Computed values

formula & space group & case & theory & remark & result \\
\hline
gas-phase dissociation VCp(OH) → V(OH) + Cp & - & - & CCSD(T)//ωB97X-D3(BJ) & not checked against measurements & dissociation energy at 0 K 4.91 eV \\
the gas-phase abstraction Sc(Me-amd)Cp2 + CH3 → Sc(CH3NC(CH3)NCH2)Cp2 + CH4 & - & Me-amd: N,N'-dimethylacetamidinate & transition-state theory with Eckart tunneling on r2SCAN-D4//ωB97X-D3(BJ) & not checked against measurements & log₁₀ of the second-order rate constant (cm³ molecule⁻¹ s⁻¹) in the infinite-pressure limit at 100 °C -15.4; log₁₀ of the second-order rate constant (cm³ molecule⁻¹ s⁻¹) in the infinite-pressure limit at 200 °C -15.2; log₁₀ of the second-order rate constant (cm³ molecule⁻¹ s⁻¹) in the infinite-pressure limit at 300 °C -14.9; log₁₀ of the second-order rate constant (cm³ molecule⁻¹ s⁻¹) in the infinite-pressure limit at 400 °C -14.7 \\
HfN & Fm-3m & free-standing 1.02 nm diameter [100] nanowire, 32 atoms per repeat, as Hf16N16 & r2SCAN meta-GGA & not checked against measurements & energy per atom relative to the bulk crystal at 0 K 0.594 eV/atom; effective surface energy γ$_{eff}$ at 0 K (excess energy per nominal area) 2.11 J/m² \\
ZB GaAs & - & Sn–vacancy defect pair (Sn$_{\mathrm{Ga}}$–V$_{\mathrm{As}}$), total magnetization (μB): 0 for q = +2, 1 for q = +1 & HSE06 hybrid DFT & one charge is never the lowest (negative U); such values missed their lab check & emission FWHM at 0 K for hole capture in charge state +1 0.13 eV \\
amorphous mixed oxide of indium, gallium and zinc in the atomic proportions 2:1:2 & - & In atom (bonded to 5 O at 2.07 to 2.24 Å), sample 6, generated by quenching, no defect introduced & r2SCAN with semicore states & such values missed their lab check, which had only other elements; a learned potential made the glass & ¹¹⁵In nuclear quadrupole coupling constant (C_Q) 278 MHz \\
alpha-quartz SiO$_2$ & P3$_2$21, No. 154 & Hf–Zr defect pair (Hf$_{\mathrm{Si}}$–Zr$_{\mathrm{Si}}$), charge +1, spin 1/2, about C1 symmetry, nucleus: Si with 4 O at 1.59 to 1.63 Å, 3.53 Å from the atom with the most spin & HSE06 hybrid DFT & the isotropic part lacks core polarization & isotropic hyperfine constant a(²⁹Si) 2.80 MHz; b(²⁹Si) (A∥ = a + 2b) -0.38 MHz \\
one F atom replacing one O atom in a-InGaZnO$_4$ & - & site average & HISS & a learned potential made the glass; not checked against measurements; some of the neutral vacancies are shallow in r2SCAN, and may ionise in a larger cell & Fermi level, counted upwards from the conduction band minimum, at which the ion takes two electrons and parts into a neutral O vacancy and a distant ion (charge +1) 0.27 eV \\
amorphous Ga$_2$O$_3$ (a-Ga$_2$O$_3$) & - & O atom (bonded to 3 Ga; 2.73 Å from the defect) at an O vacancy holding one H (charge -1; as H on metal; the missing O was bonded to 3 Ga; nearest metals Ga at 2.0 Å, Ga at 2.0 Å, Ga at 2.6 Å, Ga at 2.7 Å and Ga at 3.0 Å) & LAK on r2SCAN geometries & such values missed their lab check; a learned potential made the glass; metals trap two of the electrons & NQCC C_Q for ¹⁷O 5.09 MHz \\